Computed values

compound, symmetry, case, theory, ionization potential [eV]
AlNbO4, I41md, "(110) surface, 9.1 Å film", vdW-DF2, 8.23